Simulation summary

| Formula | Theory | Remark | Density of states within about 0.4 eV of the Fermi level [states/eV per atom] |
|---|---|---|---|
| gray antimony (Sb) | revPBE+D3(BJ) | doubtful | 0.210 |